[PBEsol with a finer k-mesh on r²SCAN+rVV10 geometries] tetragonal (P4mm) PbTiO3(001) sandwiched between SrO-terminated SrRuO3(001) electrodes under short-circuit conditions, 17 cation planes thick, ending in TiO2, cubic perovskite SrRuO3 strained to fit the film, abrupt single-domain model, with Hf in place of all the outermost cations at its top interface, at the bottom electrode (remark: the same calculation in r2SCAN+rVV10 missed its lab check; sensitive to spin; a band edge is near the Fermi level in r2SCAN+rVV10, so carriers may spill into the film; carriers spilled into the film in r2SCAN+rVV10, so barriers and fields reflect a pinned band edge, not the interface; includes any change in the interface's bonding): change in the electron barrier on polarization switching (pointing away from the electrode minus toward it) = 1.55 eV